Simulation summary

We ran PBEsol on TiTaW<sub>4</sub> (F-43m) and found that its energy of formation is 0.04 eV per atom.
When Y3TaS7 (Cmcm) is calculated with revTPSS (remark: doubtful: it includes the strain energy of another functional's geometry), the energy of formation is -1.68 eV per atom.